First-principles data

When interstitial Hf in amorphous ZrB$_{2}$ (largest interstitial voids as initial sites, relaxed, arithmetic mean over sites) is calculated with r2SCAN (remark: this method missed its lab check; a learned potential made the glass; other atoms move most in some hops; the glass settled further at some sites; single hops understate the barrier to diffusion), the E$_{m}$ of the easiest single hop is 4.05 eV and the E$_{sol}$(TS) of the lowest-barrier hop, ref. bulk Hf is 4.07 eV. When interstitial Pd in amorphous Ti$_{47}$N$_{33}$O$_{20}$ (largest interstitial voids as initial sites, relaxed, arithmetic mean over sites) is calculated with PBEsol on r²SCAN geometries (remark: the same calculation in r2SCAN missed its lab check; a learned potential made the glass; other atoms move most in some hops; single hops understate the barrier to diffusion), the E$_{m}$ of the easiest single hop is 1.15 eV and the E$_{sol}$(TS) of the lowest-barrier hop, ref. bulk Pd is 2.27 eV. When interstitial Pt in amorphous Ir$_{45}$Ta$_{55}$ (largest interstitial voids as initial sites, relaxed, arithmetic mean over sites) is calculated with r2SCAN (remark: this method missed its lab check; a learned potential made the glass; single hops understate the barrier to diffusion), the E$_{m}$ of the easiest single hop is 1.40 eV. When interstitial Ga in amorphous Ta$_{50}$Si$_{20}$N$_{30}$ (largest interstitial voids as initial sites, relaxed, arithmetic mean over sites) is calculated with r2SCAN (remark: this method missed its lab check; a learned potential made the glass; single hops understate the barrier to diffusion), the E$_{m}$ of the easiest single hop is 1.27 eV and the E$_{sol}$(TS) of the lowest-barrier hop, ref. bulk Ga is 2.13 eV. When interstitial Mg in amorphous Pd$_{80}$Si$_{20}$ (largest interstitial voids as initial sites, relaxed, arithmetic mean over sites) is calculated with r2SCAN (remark: this method missed its lab check; a learned potential made the glass; other atoms move most in some hops; single hops understate the barrier to diffusion), the E$_{m}$ of the easiest single hop is 0.89 eV. When interstitial Y in amorphous Ir$_{45}$Ta$_{55}$ (largest interstitial voids as initial sites, relaxed, arithmetic mean over sites) is calculated with r2SCAN (remark: this method missed its lab check; a learned potential made the glass; single hops understate the barrier to diffusion), the E$_{m}$ of the easiest single hop is 3.10 eV. When interstitial Zn in amorphous TaB$_{2}$ (largest interstitial voids as initial sites, relaxed, arithmetic mean over sites) is calculated with PBEsol on r²SCAN geometries (remark: the same calculation in r2SCAN missed its lab check; a learned potential made the glass; other atoms move most in some hops; single hops understate the barrier to diffusion), the E$_{m}$ of the easiest single hop is 1.72 eV and the E$_{sol}$(TS) of the lowest-barrier hop, ref. bulk Zn is 2.81 eV. We ran r2SCAN on interstitial Na in amorphous Ru$_{72}$B$_{28}$ (largest interstitial voids as initial sites, relaxed, arithmetic mean over sites) (remark: this method missed its lab check; a learned potential made the glass; other atoms move most in some hops; single hops understate the barrier to diffusion) and found that its E$_{m}$ of the easiest single hop is 1.70 eV.